Calculated properties

[r2SCAN meta-GGA] Mn2PN3 (space group Cmc21): volume = 11.0 Å³ per atom